Calculated properties

1. strontium copper hafnium oxide SrCuHfO₄ (No. 107): PBE density of states N(E) averaged over approximately EF ± 0.2 eV 0.093 states/eV per atom
2. WMoCuAl5 (P4/mmm): LDA atomic volume 14.1 Å3/atom